Simulation summary

r2SCAN meta-GGA gives the potassium magnesium hydride K₂MgH₄ (I4/mmm, no. 139) (remark: without LO-TO splitting) a highest zone-center phonon frequency of 1187 cm-1.